{"formula": "a-HfO₂ on a-InGa₃Zn₂O₈", "case": "Hf atom (bonded to 6 O at 2.04 to 2.24 Å; 3.4 Å from the defect's centre; at the interface) at an O vacancy with added N (charge +3; spin moment 2 μB; 0.1 Å into the amorphous HfO2 from the interface) in a stack", "xc": "PBEsol ΔSCF on HSE06 geometries", "remark": "atoms' shifts narrowly missed their lab check; one small model of the interface; includes a wider rearrangement of the stack; atoms move off their sites; the frozen core made Hf's shifts 21% too large in test molecules", "Hf 4f initial-state shift with respect to the average binding energy in the interior of the amorphous HfO₂ without the defect [eV]": 0.28, "Hf 4f binding energy shift arising from final-state effects, relative to the average line inside the amorphous HfO₂ in the absence of the defect [eV]": -0.03}